Calculated properties

- uncovered (111) face of In2O3 in its bixbyite form, surface In atom (bonded to 5 O, and to O of the adsorbate; 0.9 Å below the adsorbate-free surface's top heavy atom) beside intact adsorbed acetic acid, at a coverage of 0.56/nm²: r2SCAN ΔSCF on r2SCAN+rVV10 geometries (remark: its calibration, in a metal, may not carry over; at best metastable, as a reacted form is lower) In 3d5/2 binding energy (referenced to the vacuum level of the adsorbate-free surface, calibrated to one measured line) 449.11 eV